Simulation summary

compound & case & functional & remark & quadrupole coupling C_Q of ²H [MHz] & field-gradient asymmetry η \\
\hline
amorphous InGaZnO4 (cooled at 270 K/ps) & H atom (of a hydroxyl; nearest O at 0.970 and 2.08 Å; its O has In at 2.14 Å (which has 6 O), In at 2.45 Å (6 O)) at interstitial H (charge -1; as a hydroxyl; nearest metals Zn at 2.5 Å, In at 2.7 Å, Ga at 2.9 Å, In at 3.0 Å and In at 3.0 Å) & LAK on r2SCAN geometries & such values missed their lab check, which had only other elements; a learned potential made the glass; it may ionize in a larger cell; metals trap two of the electrons, and in HSE06 such forms are almost never as stable as charge +1 & 0.281 & 0.03 \\